[LDA] Ir2Pt2Cu (P-3m1): shear modulus = 119 GPa, Young's modulus = 318 GPa